Simulation summary

rSCAN run on CdGeO3 (R-3c), at 20 GPa finished: hole mass (harmonic mean over directions) = 1.866 m_e
r²SCAN run on Ba3ZnSe4 (R-3c), +1.6% uniaxial strain along [0001], other dimensions held finished: mean distance to the nearest neighbour = 2.861 Å, shortest distance from Ba to its first shell of neighbours = 3.359 Å, longest distance from Ba to its first shell of neighbours = 3.425 Å
evGW0@PBEsol run on ordered MoS0.5Se0.5Te (No. 156) finished: calculated band gap = 0.68 eV
GGA-PBEsol run on VIn3O6 (No. 146), spins ferromagnetic finished: lattice constant a = 5.416 Å, lattice constant c = 14.21 Å, density = 6.783 g/cm³, mean distance to the nearest neighbour = 2.045 Å